{"formula": "tetragonal ZnGeAs2(100) covered by tetragonal ZnSnAs2(100), lattice match 3", "xc": "r2SCAN+rVV10 with dielectric-dependent hybrid r2SCAN band edges", "remark": "not checked against measurements", "valence band offset of ZnSnAs2 with respect to ZnGeAs2 [eV]": 0.00, "conduction band offset of ZnSnAs2 with respect to ZnGeAs2 [eV]": -0.35}